Formula & Symmetry & Case & Method & Remark & Result \\
\hline
O interstitial near the amorphous Al$_{2}$O$_{3}$/amorphous InGa$_{3}$Zn$_{2}$O$_{8}$ interface & - & distance to interface 2 = 1.6 Å, in a-InGa$_{3}$Zn$_{2}$O$_{8}$, CN(O) = 1 at q = +2, CN(Ga) = 2 and CN(Zn) = 1 at q = -2 & HSE & one site in one model; this method missed its lab check & isotropic hyperfine coupling constant A$_{iso}$ of the 17O nucleus with the most spin density, charge state +1 -46.1 MHz \\
amorphous SiO2 with 4.1 OH per nm² & - & reaction O-H* + SiCl4 → O-SiCl3* + HCl (first ligand exchange), 1.45 nm² cell & RPBE//r2SCAN+rVV10 & not checked against measurements; one patch of a glass that a learned potential made & precursor-state adsorption energy before reaction (negative = bound) 0.26 eV; reaction energy ΔE, separated reactants → separated products 0.02 eV; best-site reaction energy including product desorption, from separated reactants to separated products (best of the sites found) -0.02 eV; energy change from separated reactants to products still adsorbed on the surface 0.09 eV; product desorption energy -0.08 eV \\
hexagonal AlNTi$_{2}$ & P6$_{3}$/mmc, #194 & Mo diffusion by exchange with a vacancy, substitutional on the Al site, paired with V_Al & RPBE on r2SCAN geometries & not checked against measurements; activation energies built on it missed their lab check & migration energy in the (001) plane 0.88 eV; peak energy of the highest impurity–vacancy exchange step, measured from the most strongly bound impurity–vacancy pair 0.88 eV \\
Ta adatom on bcc W(110), one per surface cell & - & lateral cell area of 114 Å² & r²SCAN & - & d(W–Ta), mean over bonds between added atoms and substrate 2.68 Å \\
Σ15 (5-12)[11-2] symmetric tilt grain boundary in bcc Fe & - & - & GGA-PBEsol & not checked against measurements; the boundary has opposed moments & work of separation 4.32 J m-2 \\
niobium–iodine neutral-atom pair in isolation & - & lowest state found, referenced to the free atoms & scalar-relativistic CCSD(T) & not checked against measurements & pair potential V(r) at r = 1.4 Å 56.81 eV; pair potential V(r) at r = 1.5 Å 37.60 eV; pair potential V(r) at r = 1.6 Å 24.26 eV; pair potential V(r) at r = 1.8 Å 8.913 eV; pair potential V(r) at r = 2 Å 1.840 eV; pair potential V(r) at r = 2.2 Å -1.595 eV \\
amorphous In-Ga-Zn-O (In:Ga:Zn = 2:2:1) & - & Ga atom (bonded to 4 O; 3.25 Å from the defect) at interstitial H (charge -1; as a hydroxyl; nearest metals Ga at 2.3 Å, In at 2.4 Å, In at 2.4 Å, Zn at 2.5 Å and Ga at 2.5 Å) & HSE06 on r2SCAN geometries & such values missed their lab check; a learned potential made the glass; it may ionize in a larger cell; metals trap two of the electrons, and in HSE06 such forms are almost never as stable as charge +1 & ⁷¹Ga C_Q -8.1 MHz \\
gaseous Rh(CO) & - & name: carbonylrhodium & ωB97M-V//ωB97X-D3(BJ) & not checked against measurements; unsure, as CCSD(T) disagrees & VEA 0.70 eV; adiabatic electron affinity 0.85 eV; anion vertical electron detachment energy (VEDE) 1.10 eV \\
a-InGaZnO$_{4}$ (6.9 OH/nm²) & - & reaction MoO2Cl2 → MoO2Cl* + Cl* at a full inhibitor layer of butanethiol (bound by BuSH + OH* → C4H9S* + H2O; 5.2 per nm²), less one molecule per cell,, 1.16 nm² supercell, gas pressure 10 Pa & transition-state theory on optB88-vdW//r2SCAN+rVV10 & not checked against measurements; from a constrained structure, not a true saddle; one patch of a glass that a learned potential made; the product can fall back, so it assumes a further step that takes 1 s; the slab has a lower form; the top may be a constrained point on the way into the layer; with estimated vibrations & log10 of the net turnover frequency in s⁻¹ at 250 °C, neglecting competing reactions -4.1; log10 of the net turnover frequency in s⁻¹ at 400 °C, neglecting competing reactions -6.1; log10 of the net turnover frequency in s⁻¹ at 550 °C, neglecting competing reactions -7.3 \\
N_O defect in a-In-Zn-O (In/Zn = 1/5) & - & O site, d(O–Zn) = 2.00, 2.11 Å and d(O–In) = 2.15, 2.21 Å in the defect-free cell, E$_{F}$ = E$_{CBM}$, chemical potentials from ½N$_{2}$ and ½O$_{2}$ & DD-PBE0 & a learned potential made the glass; not checked against measurements, and a related check on crystals missed; a single hole may be bound too weakly; one site in one model & charged-state formation energy (q = 0) 4.73 eV \\
gaseous pyrimidine⁺ & - & doublet, rearranged, cation of: pyrimidine & ωB97X-D3(BJ) & - & shortest carbon–hydrogen distance 1.082 Å; shortest C-C distance 1.375 Å; shortest carbon–nitrogen distance 1.261 Å \\
the gas-phase dissociative electron attachment e⁻ + MnO(OH) → MnO + OH⁻ & - & - & B2GP-PLYP-D3(BJ)//ωB97X-D3(BJ) & not checked against measurements & thermochemical threshold E$_{th}$(0 K) 2.13 eV \\